{"compound": "niobium tungsten oxide NbWO4", "space_group": "Cmmm, #65", "method": "AM05", "remark": "doubtful: the average over energy may be far from the value at the Fermi level itself, and can even change the other way", "near-Fermi-level density of states (DOS, window half-width ≈ 0.2 eV) [states/eV per atom]": 0.495}
{"compound": "TaNb3As2P2", "space_group": "Pmm2, #25", "system": "+1.2% uniaxial strain along [001]", "method": "DFT (PBEsol)", "near-Fermi-level density of states (DOS, window half-width ≈ 0.2 eV) [states/eV per atom]": 0.170, "ΔE vs. the undeformed cell [meV/atom]": 1.379, "uniaxial stress (tension positive) [GPa]": 2.271}
{"compound": "Nb2Ti2CN3", "space_group": "Cmmm", "system": "-2.25% uniaxial strain along [001]", "method": "DFT (PBE)", "near-Fermi-level density of states (DOS, window half-width ≈ 0.2 eV) [states/eV per atom]": 0.401, "ΔE vs. the undeformed cell [meV/atom]": 6.570, "uniaxial stress (tension positive) [GPa]": -9.085}
{"compound": "Pd-Au-In compound PdAu2In3", "space_group": "R3m, #160", "system": "+1.5% biaxial strain in the (0001) plane, other dimensions held", "method": "DFT (PBE)", "near-Fermi-level density of states (DOS, window half-width ≈ 0.2 eV) [states/eV per atom]": 0.424, "mean biaxial stress (tension positive) [GPa]": 2.178}